Task: estimate the DFT (r2SCAN) result for interstitial O in a stack of amorphous HfO2 between TiN(111) electrodes with 5.2 more O per nm² (2.5 Å inside the electrode from interface 1, 8.6×10¹³ per cm²) (remark: one site in one model; only metastable here; includes a wider rearrangement of the stack; only its sign was checked against measurements).
Answer: shift of the electron barrier (positive if the effective work function rises) -0.03 eV

Task: estimate the hybrid DFT (HSE06) result for interstitial C in a stack of amorphous HfO2 between Ru(0001) electrodes (1.0 Å from the electrode's outer plane at interface 1, 10.5×10¹³ per cm²) (remark: one site in one model; run without spin; only its sign was checked against measurements).
Answer: shift of the electron barrier (positive if the effective work function rises) 0.12 eV

Task: estimate the hybrid DFT (HSE06) result for interstitial H in an amorphous Al2O3 stack with W(110) electrodes on both sides and 6.2 extra O per nm² (1.2 Å from the electrode's outer plane at interface 1, 8.8×10¹³ per cm²) (remark: one site in one model; only its sign was checked against measurements).
Answer: shift of the electron barrier (positive if the effective work function rises) 0.01 eV

Q: What does DFT-PBEsol give for O_i in the Mo(110)/a-Al2O3/Mo(110) stack with 6.2 excess O per nm² (3.3 Å inside the electrode from interface 1, 8.9×10¹³ per cm²) (remark: one site in one model; only its sign was checked against measurements)?
A: The shift of the electron barrier (positive if the effective work function rises) is 0.01 eV.

Q: What does DFT (r2SCAN) give for Al on W's site in a stack of orthorhombic Hf0.5Zr0.5O2 between W(001) electrodes with 6.0 more O per nm² (in the electrode's outer plane at interface 1, at a site bonded to 2 O + 6 W, 7.5×10¹³ per cm²) (remark: one site in one model; only its sign was checked against measurements)?
A: The shift of the electron barrier (positive if the effective work function rises) is -0.14 eV.

Q: What does LAK give for oxygen vacancy defect in an amorphous Al2O3 capacitor with top and bottom Ru(0001) electrodes (3.5 Å from the electrode's outer plane at interface 1, in the amorphous Al2O3, at a site bonded to 3 Al, 10.5×10¹³ per cm²) (remark: one site in one model; includes a wider rearrangement of the stack; only its sign was checked against measurements)?
A: The shift of the electron barrier (positive if the effective work function rises) is -0.21 eV.

Q: What does hybrid DFT (HSE06) give for an O vacancy in a stack of amorphous HfO2 between TaN(001) electrodes with 4.8 more O per nm² (3.8 Å from the electrode's outer plane at interface 2, in the amorphous HfO2, at a site bonded to 3 Hf, 8.0×10¹³ per cm²) (remark: one site in one model; includes a wider rearrangement of the stack; only its sign was checked against measurements)?
A: The shift of the electron barrier (positive if the effective work function rises) is -0.23 eV.

Task: estimate the hybrid DFT (HSE06) result for an O vacancy in a stack of monoclinic ZrO2(010) between TiN(001) electrodes (2.0 Å from the electrode's outer plane at interface 1, at a site bonded to 1 Ti + 2 Zr, 9.2×10¹³ per cm²) (remark: one site in one model; only its sign was checked against measurements).
Answer: shift of the electron barrier (positive if the effective work function rises) -0.07 eV

Q: What does DFT-PBEsol give for La on Ti's site in a stack of orthorhombic Hf0.5Zr0.5O2 between TiN(111) electrodes with 5.6 more O per nm² (in the electrode's outer plane at interface 1, at a site bonded to 3 N + 3 O, 6.3×10¹³ per cm²) (remark: one site in one model; the oxide holds a little charge at the Fermi level; only its sign was checked against measurements)?
A: The shift of the electron barrier (positive if the effective work function rises) is 0.10 eV.

Q: What does LAK give for substitutional carbon at the oxygen site in a monoclinic HfO2(010) capacitor with two W(110) electrodes and 5.6 extra oxygen atoms per nm² (1.5 Å from the electrode's outer plane at interface 1, at a site bonded to 2 Hf + 2 W, 9.4×10¹³ per cm²) (remark: one site in one model; only its sign was checked against measurements)?
A: The shift of the electron barrier (positive if the effective work function rises) is 0.11 eV.

Q: What does DFT (r2SCAN) give for interstitial F in a stack of amorphous SiO2 between W(110) electrodes with 1.8 more O per nm² (1.6 Å from the electrode's outer plane at interface 1, 8.8×10¹³ per cm²) (remark: one site in one model; only its sign was checked against measurements)?
A: The shift of the electron barrier (positive if the effective work function rises) is 0.06 eV.

Task: estimate the LAK result for Ru-site La in the Ru(0001)/a-SiO2/Ru(0001) junction enriched in O by 1.1 atoms/nm² (1.2 Å from the electrode's outer plane at interface 1, at a site bonded to 1 O + 9 Ru, 10.5×10¹³ per cm²) (remark: one site in one model; the defect moves or rebonds away from this site; another form of the defect shifts it differently; only its sign was checked against measurements).
Answer: shift of the electron barrier (positive if the effective work function rises) -0.70 eV

Q: What does LAK give for interstitial H in a stack of amorphous HfO2 and amorphous SiO2 between TiN(001) electrodes with 1.7 more O per nm² (3.2 Å inside the electrode from interface 1 (with the amorphous HfO2), 8.6×10¹³ per cm²) (remark: one site in one model; only its sign was checked against measurements)?
A: The shift of the electron barrier (positive if the effective work function rises) is -0.02 eV.

Task: estimate the DFT (r2SCAN) result for F_i in an a-Al2O3 stack between TaN(001) electrodes with 4.8 O/nm² in excess (2.0 Å from the electrode's outer plane at interface 1, 8.0×10¹³ per cm²) (remark: one site in one model; another form of the defect shifts it differently; only its sign was checked against measurements).
Answer: shift of the electron barrier (positive if the effective work function rises) 0.12 eV

Q: What does DFT (r2SCAN) give for interstitial O in a stack of monoclinic HfO2(010) between Mo(110) electrodes with 5.6 more O per nm² (1.3 Å from the electrode's outer plane at interface 1, 9.4×10¹³ per cm²) (remark: one site in one model; only its sign was checked against measurements)?
A: The shift of the electron barrier (positive if the effective work function rises) is 0.05 eV.

Task: estimate the DFT-PBEsol result for H on O's site in a stack of amorphous Al2O3 between TiN(001) electrodes (1.9 Å from the electrode's outer plane at interface 1, at a site bonded to 3 Al + 1 Ti, 8.6×10¹³ per cm²) (remark: one site in one model; includes another atom's leaving its site; includes a wider rearrangement of the stack; another form of the defect shifts it differently; only its sign was checked against measurements).
Answer: shift of the electron barrier (positive if the effective work function rises) 0.15 eV

Task: estimate the DFT-PBEsol result for Al on Hf's site in a stack of monoclinic HfO2(001) between TaC(001) electrodes (2.2 Å from the electrode's outer plane at interface 1, at a site bonded to 1 C + 5 O, 7.5×10¹³ per cm²) (remark: one site in one model; only its sign was checked against measurements).
Answer: shift of the electron barrier (positive if the effective work function rises) 0.12 eV

Q: What does LAK give for Al on Hf's site in a stack of amorphous HfO2 between Pt(111) electrodes (3.1 Å from the electrode's outer plane at interface 1, in the amorphous HfO2, at a site bonded to 6 O, 9.9×10¹³ per cm²) (remark: one site in one model; run without spin; only its sign was checked against measurements)?
A: The shift of the electron barrier (positive if the effective work function rises) is 0.17 eV.

Q: What does LAK give for O on C's site in a stack of amorphous HfO2 between Ti3AlC(001) electrodes (2.0 Å inside the electrode from interface 1, at a site bonded to 6 Ti, 7.2×10¹³ per cm²) (remark: one site in one model; only its sign was checked against measurements)?
A: The shift of the electron barrier (positive if the effective work function rises) is 0.00 eV.

Q: What does LAK give for Mo on Si's site in a stack of amorphous SiO2 between Mo(110) electrodes with 1.8 more O per nm² (2.4 Å from the electrode's outer plane at interface 1, at a site bonded to 4 O, 8.9×10¹³ per cm²) (remark: one site in one model; includes another atom's leaving its site; includes a wider rearrangement of the stack; only its sign was checked against measurements)?
A: The shift of the electron barrier (positive if the effective work function rises) is 0.32 eV.

Q: What does DFT (r2SCAN) give for La_Si in an amorphous-SiO2 stack between TiN(001) electrodes carrying 1.7×10¹⁴ additional O per cm² (2.9 Å from the electrode's outer plane at interface 1, at a site bonded to 1 N + 3 O, 8.6×10¹³ per cm²) (remark: one site in one model; the defect moves or rebonds away from this site; another form of the defect shifts it differently; only its sign was checked against measurements)?
A: The shift of the electron barrier (positive if the effective work function rises) is -0.33 eV.

Task: estimate the hybrid DFT (HSE06) result for V_O defect in a stack of a-Ta2O5 sandwiched between TiN(001) electrodes, with added O at an areal density of 5.2 nm⁻² (2.0 Å from the electrode's outer plane at interface 1, at a site bonded to 1 Ta + 1 Ti, 8.6×10¹³ per cm²) (remark: one site in one model; only its sign was checked against measurements).
Answer: shift of the electron barrier (positive if the effective work function rises) -0.04 eV